Q: What does RPBE on rescaled rev-vdW-DF2 geometries give for Si substituting for one Ir atom at a depth of 2.2 Å in Ir(111) (remark: the same calculation in rev-vdW-DF2 missed its lab check on pure metals)?
A: The substitutional energy of Si at the Ir site (μ_Si and μ_Ir from the pure solids) is -0.70 eV and the segregation energy ΔE_seg referenced to a like site 4.4 Å beneath the surface (negative values favour this site) is -0.45 eV.

Task: estimate the rev-vdW-DF2 result for the TiSi(210) slab with one N atom substituted at the Ti site 0.8 Å below its Si/Ti-terminated surface (axes b < c < a, N relaxes off the site) (remark: this method missed its lab check on pure metals).
Answer: substitution energy of N for Ti (N referenced to gas-phase NH3 minus 3/2 H2, Ti to solid Ti) 3.03 eV and segregation energy ΔE_seg referenced to a like site 5.1 Å beneath the surface (negative values favour this site) -0.67 eV

Task: estimate the RPBE on rescaled rev-vdW-DF2 geometries result for W substituting for one Ti atom at a depth of 2.2 Å in Ti(0001) (remark: the same calculation in rev-vdW-DF2 missed its lab check on pure metals; magnetic, but relaxed without spin).
Answer: substitutional energy of W at the Ti site (μ_W and μ_Ti from the pure solids) 0.62 eV

Q: What does BEEF-vdW on rescaled rev-vdW-DF2 geometries give for the Ti5Si3(0001) slab with one B atom substituted at the Ti site 1.1 Å below its Si/Ti-terminated surface (boron relaxes away from the ideal site) (remark: the same calculation in rev-vdW-DF2 missed its lab check on pure metals)?
A: The substitution energy of B for Ti (B referenced to gas-phase BH3 minus 3/2 H2, Ti to solid Ti) is 2.13 eV and the segregation energy ΔE_seg referenced to a like site 3.8 Å beneath the surface (negative values favour this site) is 0.04 eV.